DFT results

Within HSE06+D3, NbO2I (space group Pnma) (temperature: 300) is found to have a maximum directional lattice thermal conductivity κ_lat at T = 300 K (BTE with HSE06 force constants) of 12.41 W/m·K, an average lattice thermal conductivity without isotope scattering at 300 K from the Boltzmann transport equation using HSE06 of 8.55 W/m·K, a 4-phonon scattering normalised by total scattering for heat-transporting modes at 300 K (phonon Boltzmann equation, HSE06 hybrid DFT) of 7.5 %, a phonon MFP at 50% of cumulative κ_L at 300 K from the HSE06 Boltzmann transport equation of 25.1 nm, a BTE-calculated a-axis lattice thermal conductivity κ_L at T = 300 K at the HSE06 level of 1.21 W/m·K and a lattice thermal conductivity along the b axis at 300 K from the Boltzmann transport equation with HSE06 of 12.41 W/m·K.